Compound; Space group; Case; Functional; Remark; Substitution energy [eV]
HfTiRh6; P4/mmm; Mn substituting for Hf, 1 in 4; r2SCAN meta-GGA; doubtful; 2.32
Mo₃Co₃Al₂; R32, #155; Pb on the Al site (Pb_Al), 1 out of 8; N12; doubtful: it includes the strain energy of another functional's geometry; 2.25
Sr₃TiFe₂O₉; P3̄m1, #164; Ru on the Fe site (Ru_Fe), 1 out of 6; r2SCAN meta-GGA; doubtful; 0.58
indium disilicate; Fd3̄m, #227; Sb on the Si site (Sb_Si), 1 out of 8; r2SCAN meta-GGA; doubtful; 5.94
L12 Fe3Pt; Pm-3m; Nb substituting for Pt, 1 in 8; DFT (PBEsol); -; 0.64
V₆MnIn; Pm3̄, #200; Zn on the Mn site (Zn_Mn), 1 out of 4; PET-OMat-S (machine-learned potential); -; 0.12
IrNiSe₄; C2/m, #12; Te on the Se site (Te_Se) (next to 2 Ir and 1 Ni), 1 out of 24; vdW-DF-cx; doubtful: it includes the strain energy of another functional's geometry; 0.24
Sr2SnO4; P42/ncm; Ir substituting for Sn, 1 in 4; DFT-LDA; doubtful: it includes the strain energy of another functional's geometry; 2.95
tin tetraborate; Pmn2₁, #31; Al on the B site (Al_B) (site 1 of 2), 1 out of 16; r2SCAN meta-GGA; -; -0.90
perovskite lanthanum lutetium oxide; -; Ba on the La site (Ba_La), 1 out of 8; WC; doubtful: it includes the strain energy of another functional's geometry; 3.33
Cd₄Zn₃S₇; Imm2, #44; Sb on the S site (Sb_S) (site 4 of 7), 1 out of 14; MACE-MPA-0 (machine-learned potential); -; 2.28
Zr₃Ta₂C₅; C2/m, #12; W on the Ta site (W_Ta), 1 out of 6; HSE06 hybrid DFT; -; 1.96
3R β-CuCNS; R3m; Br substituting for S, 1 in 8; DFT-LDA; doubtful: it includes the strain energy of another functional's geometry; 3.34
Cd₃Zn₅S₆Te₂; P3m1, #156; I on the S site (I_S) (site 2 of 6), 1 out of 18; HSE06 hybrid DFT; doubtful: it includes the strain energy of another functional's geometry; 1.97
Ag₂TcBr₆; -; Zn on the Ag site (Zn_Ag) in a sheet, 1 out of 8; DFT (PBEsol); -; -1.37
Pd₇ZnSb₂As₂; C2/m, #12; Al on the Zn site (Al_Zn), 1 out of 4; r2SCAN meta-GGA; -; -1.25
NaBiHf₂O₆; R3, #146; N on the O site (N_O) (2-fold site), 1 out of 18; r2SCAN+rVV10; doubtful: it includes the strain energy of another functional's geometry; 5.24
tantalum phosphide; I4₁md, #109; Bi on the P site (Bi_P), 1 out of 18; r2SCAN+SOC; doubtful: it includes the strain energy of another functional's geometry; 4.60
arsenic triselenide; C2/m, #12; W on the As site (W_As) (3-fold site), 1 out of 12; DFT (PBEsol); doubtful: it includes the strain energy of another functional's geometry; 1.69
In3AlAsSb3; Pmm2; Cd substituting for Al, 1 in 4; HSE06 hybrid DFT; doubtful: it includes the strain energy of another functional's geometry; 0.82
Cr3Si-type Nb₃Pt; -; Pb on the Nb site (Pb_Nb), 1 out of 24; DFT-LDA; doubtful: it includes the strain energy of another functional's geometry; 1.19
Na₅CuO₂Te; P4/mmm, #123; As on the Te site (As_Te), 1 out of 4; N12; doubtful: it includes the strain energy of another functional's geometry; 2.34
Ga₂TeS; -; Ge on the Ga site (Ge_Ga) (next to 1 Ga, 1 S and 2 Te) in a sheet, 1 out of 16; DFT (PBEsol); doubtful; 1.25
Hf₂TiPd₄As₄; P1, #1; Sc on the Hf site (Sc_Hf) (15-fold site), 1 out of 6; optB86b-vdW; doubtful: it includes the strain energy of another functional's geometry; -0.56
Sc3C2; P-3m1; S substituting for C, 1 in 14; PET-OMat-S (machine-learned potential); -; -2.92
YRh₂GaSi; P4/nmm, #129; Zr on the Y site (Zr_Y), 1 out of 8; PET-OMat-S (machine-learned potential); -; 0.91
RaFAt; P4/nmm, #129; Cl on the F site (Cl_F), 1 out of 8; DFT (PBEsol); -; 2.39
PtTe; R3̄m, #166; Sn on the Pt site (Sn_Pt), 1 out of 14; r2SCAN meta-GGA; doubtful: it includes the strain energy of another functional's geometry; 0.95
orthorhombic copper cadmium germanium sulfide; -; Br on the S site (Br_S) (site 2 of 3), 1 out of 16; optPBE-vdW; doubtful: it includes the strain energy of another functional's geometry; 0.75
Heusler HfNi₂Sn; -; W on the Hf site (W_Hf), 1 out of 8; r2SCAN meta-GGA; doubtful; 2.68
Ga₄NPAs₂; Pmm2, #25; O on the N site (O_N), 1 out of 4; DFT (PBEsol); -; -2.18
CaYAgCu; F-43m; Zn substituting for Ag, 1 in 8; r2SCAN+rVV10+SOC; -; -0.06